Calculated properties

| formula | space group | method | volume per atom [Å³/atom] |
|---|---|---|---|
| monoclinic Fe3Ni | C2/m, monoclinic | PET-OMat-S (machine-learned potential) | 11.5 |